crystal, space group, system, method, remark, result
clean silicon (001) 2×1 surface with one carbon atom just beneath the site, -, "reaction AsH3(g) → AsH2* + H* (dissociative adsorption) at the two atoms of one dimer (bare Si and bare Si), cell cross-section 2.36 nm² parallel to the surface", RPBE//r2SCAN+rVV10, r2SCAN+rVV10 missed its lab check on barriers, energy barrier measured from the adsorbed state 0.44 eV; transition-state energy relative to the separated reactants 0.19 eV; reverse activation energy 2.19 eV
GaN (P63mc) with Zn on 2.08% of the Ga sites (9.2×10²⁰ cm⁻³), -, "periodic array of neutral dopants, at the undoped r2SCAN lattice, no spin-orbit coupling", LAK on r2SCAN geometries, the same calculation in HSE06 missed its lab check, blue shift of the absorption edge 0.133 eV; m*_opt (holes) 1.66 m0; unscreened plasma frequency 0.871 eV
interstitial H near the GeO2/Ge(001) interface, -, "4.2 Å into Ge from interface 1, 2 Ge bonds at q = +1, 1 Ge bonds at q = -1", HSE06, one site in one model; its rebonding leaves an atom further out short of a bond; this method missed its lab check, "energy of the +1/-1 charge transition level above the valence-band maximum of germanium 0.35 eV; E_CBM(Ge) − ε(+1/-1) 0.31 eV; +1/-1 CTL referenced to the VBM of amorphous GeO2 3.89 eV; thermodynamic transition level (+1/-1), energy below the conduction band minimum of amorphous GeO2 1.30 eV"
"dried a-SiO2 with strained, exposed Si atoms and 1.4 free OH groups per nm²", -, "Si atom (in C6H15O3Si; bonded to 3 O, and to O of the surface) of reacted Si(OEt)4 (split into C6H15O3Si (on O) and C2H5O (on Si)), adsorption density 0.69 nm⁻²", HSE06 ΔSCF on r2SCAN+rVV10 geometries, "not checked against measurements; one small patch, and a learned potential made the glass; the surface is metastable, as it has a lower form; other products may be lower", core-level Si 2p3/2 binding-energy shift (relative to Si bonded to 4 O in gaseous Si(OEt)4) 0.75 eV
HZO, Pc, "substitutional Cu impurity at the Hf site, M_tot = 2 μ_B at q = -1, M_tot = 1 μ_B at q = -2", r²SCAN, -, mass-weighted lattice relaxation ΔQ between the -1 and -2 charge states 2.02 amu^½ Å; largest atomic displacement between the -1 and -2 charge states 0.25 Å
H-passivated Si(100)-2×1 with each dimer atom bonded to one H, -, "reaction SiMe3(NMe2) → SiMe3* + NMe2* (opening one of the surface's Si-Si bonds; SiMe3(NMe2) = (dimethylamino)trimethylsilane), lateral cell area 1.18 nm², under 10 Pa of gas", transition-state theory on HSE06-D3(BJ)//r2SCAN+rVV10, "r2SCAN+rVV10 missed its lab check on sticking probabilities; the product can fall back, so it assumes a further step that takes 1 s; with estimated vibrations", "lg(r_net / s⁻¹) per site, competing pathways excluded, T = 150 °C -22.0; lg(r_net / s⁻¹) per site, competing pathways excluded, T = 250 °C -18.2; lg(r_net / s⁻¹) per site, competing pathways excluded, T = 350 °C -15.6; lg(r_net / s⁻¹) per site, competing pathways excluded, T = 450 °C -14.7"
tantalum trialuminide, I4/mmm, "anti-site disordering, D0₂₂-type, degree of long-range order 0.75 on a scale from 0 (random) to 1 (ordered), no phonons, directionally averaged", PBEsol + Kubo-Greenwood, "not checked against measurements; the host has few or slow carriers, so it may be off severalfold; spin-orbit coupling, which is left out, would probably raise it", ρ_0 210 uOhm cm
gaseous As(OEt), -, name: ethoxoarsenic, r2SCAN-D4//ωB97X-D3(BJ), not checked against measurements, vertical ionisation energy (VIE) 8.17 eV; adiabatic ionization potential 7.87 eV; vertical electron affinity EA_v 0.72 eV; EA_ad 0.85 eV; vertical detachment energy of the anion 0.93 eV
Pt diffusion along the Σ9 (221)[1-10] symmetric tilt grain boundary in fcc Cu, -, -, PBEsol, the same calculation in r2SCAN missed its lab check; may depend on the cell's width, "activation energy in the easiest direction minus the bulk value -1.26 eV; ΔQ + E_seg for the direction of lowest activation energy, with ΔQ = Q_gb − Q_bulk -1.36 eV"
3-atom Mo nanocluster on a single-layer 1T-HfS2 nanosheet, -, lowest-energy flat-lying configuration, r2SCAN+rVV10, -, shortest intracluster Mo–Mo distance 2.40 Å; shortest interatomic distance to S in the surface 2.41 Å; sum of the Bader charges of the cluster atoms 1.57 e; net Hirshfeld spin moment of the cluster 0.0 μB; adhesion energy from a single-point free-cluster reference at the supported geometry (positive if bound) 5.66 eV
CH3C(C)O adsorbed on Mo(110), -, -, optB88-vdW//rev-vdW-DF2, the same calculation in rev-vdW-DF2 missed its lab check, "formation energy (gas-phase references: CH4, H2O, H2) 1.61 eV"
molybdenum disilicide, I4/mmm, substitutional vanadium impurity at the Si site, LAK + defect scattering theory, "not checked against measurements; only the initial slope, as a whole at.% may add far less; may not be converged with the cell's size", isotropic average of the dilute-limit defect resistivity per at.% 46.2 μΩ cm per at.%
atomic hydrogen adsorbed on rhodium (111) with chlorine preadsorbed at 6.0 atoms/nm², -, 1.01 nm² of surface per periodic cell, RPBE//rev-vdW-DF2, the same calculation in rev-vdW-DF2 missed its lab check on clean surfaces, "formation energy w.r.t. H2 gas -0.16 eV; change in adsorbate binding energy from the clean surface (positive = weakened, negative = strengthened) 0.21 eV"
titanium monosilicide (0 1 1) surface, Pnma, "outer planes as cut: Si2/Si2/Ti2/Ti2 at depths of 0.0/0.6/1.4/2.1 Å, axes: 6.5 × 3.6 × 5.0 Å", rev-vdW-DF2, not checked against measurements, surface energy σ (at mid-range chemical potentials) 2.2 J/m2; surface energy σ (Si-poor limit) 2.4 J/m2; surface energy σ (Si-rich limit) 2.1 J/m2
InGaZnO4 in the amorphous phase, -, "Zn atom (neighbours O at 1.90, 1.90, 1.97 and 2.12 Å; nearest metal Zn at 2.78 Å; 4.67 Å from the defect) at an O vacancy (charge +1; the missing O was bonded to 2 Ga and 1 Zn; nearest metals Ga at 2.3 Å, Zn at 2.7 Å, Ga at 3.2 Å, Ga at 3.3 Å and Zn at 3.5 Å)", HSE06 on r2SCAN geometries, not checked against measurements; a learned potential made the glass; the isotropic part lacks core polarization; this form is never the stable one in HSE06, ⁶⁷Zn isotropic hyperfine parameter A_iso -11.8 MHz; ⁶⁷Zn hyperfine principal value (smallest in magnitude) -10.9 MHz; zinc-67 principal hyperfine parameter A of intermediate magnitude -11.2 MHz; ⁶⁷Zn hyperfine coupling A_zz (largest-magnitude principal value) -13.2 MHz
gaseous HfBr2⁺, -, "doublet, cation of: hafnium dibromide", ωB97X-D3(BJ), -, distance from the hafnium centre to a ligand bromine atom 2.377 Å; Br-Hf-Br bond angle 112 °
CaZrO3 in its perovskite form, -, "space group Pnma, zero stress, pseudocubic axes with a ≤ b ≤ c", PBEsol, not checked against measurements, mean bridging-anion bond angle between neighbouring octahedra 144.8 °; largest departure of a unit-cell angle from 90° 2.0 °
a free-standing (101) film of 8 cation layers cut from polar orthorhombic (Pca21) HfO2, -, "polar axis c, with 3 H2O taken up on each face per 36 Å² cell", one-shot HSE06 on r2SCAN+rVV10 orbitals and geometries, not checked against measurements; it may have no barrier to the lower form; sensitive to the arrangement of H; only metastable; the k-mesh can miss a band edge, "electron affinity E_vac − E_C (bulk E_C, surface with positive bound polarization charge) -0.98 eV; electron affinity χ of the negatively poled surface, referenced to the bulk conduction band minimum 2.12 eV"
amorphous Si3N4 with 4.3 NH2 and 4.3 NH per nm², -, "reaction [C5H7O2]* + Hf(OiPr)4 → OiPr* + [C5H7O2]Hf(OiPr)3 (Hf(OiPr)4 = tetraisopropoxohafnium) at a full inhibitor layer of acetylacetone (enol) (bound by Hacac + NH2* → C5H7O2* + NH3; 3.4 per nm²), less one molecule per cell,, 1.16 nm² cell", r2SCAN+rVV10, one patch of a glass that a learned potential made; the slab has a lower form, "transition-state Hf-O distance of the reacting pairs, shorter of the two 2.13 Å; d_long(Hf-O) of the reacting pairs at the TS 2.76 Å; transition-state O-Si distance of the reacting pairs, shorter of the two 1.85 Å; d_long(O-Si) of the reacting pairs at the TS 2.34 Å"
decomposition of adsorbed BHOC(CF3)(CHC(CF3)(O)) to adsorbed hfac and BH on Ir(111), -, hfac: hexafluoroacetylacetonate, rev-vdW-DF2, -, "B–O distance in the transition state, breaking bond 2.10 Å; modulus of the imaginary harmonic frequency of the transition structure on a rigid slab 212 cm^-1; transition-state net Bader charge of the adsorbate -0.77 e; zero-point energy correction to the forward activation energy -0.10 eV"
gaseous ReS3⁺, -, "singlet, cation of: rhenium trisulfide", B2GP-PLYP-D3(BJ)//ωB97X-D3(BJ), -, "singlet–triplet splitting ΔE_ST (triplet minus singlet, no ZPE) 0.58 eV"
amorphous In-Ga-Zn-O (In:Ga:Zn = 2:1:2), -, "O atom (neighbours Ga at 1.88 Å (which has 4 O), Zn at 2.07 Å (4 O), In at 2.25 Å (6 O), In at 2.37 Å (5 O); 2.31 Å from the defect) at an O vacancy (charge +2; the missing O was bonded to 2 In and 1 Zn; nearest metals In at 2.1 Å, In at 2.4 Å, Zn at 2.7 Å, Ga at 3.1 Å and Zn at 3.4 Å)", r2SCAN with half a core hole, such values missed their lab check; a learned potential made the glass, "defect-induced shift of the same atom's O K-edge onset -1.78 eV; ΔE_centroid (O K-edge XAS, relative to the same atom without the defect) -0.58 eV"
Ti(N(CH3)2)3Cp adsorbed on Al-terminated γ-TiAl(110), -, -, optB88-vdW//rev-vdW-DF2, the same calculation in rev-vdW-DF2 missed its lab check on binding energies, "harmonic-oscillator adsorption free energy at 10 Pa, 200 °C 0.46 eV; harmonic-oscillator adsorption free energy at 10 Pa, 300 °C 0.79 eV; harmonic-oscillator adsorption free energy at 10 Pa, 400 °C 1.11 eV"
gaseous CoMe⁻, -, "quartet, anion of: methylcobalt", ωB97X-D3(BJ), a ground state's spin is unsure, ZPE correction 0.896 eV; harmonic frequency of the softest vibrational mode 424 cm^-1; highest ν_harm 3054 cm^-1